According to r2SCAN+rVV10, 2H-Te2W (-1.5% uniaxial strain along [11-20]) has a median energy of optical transitions of 3.682 eV, an energy difference ΔE with respect to the unstrained lattice of 2.536 meV/atom and a uniaxial stress (tension positive) of -2.094 GPa.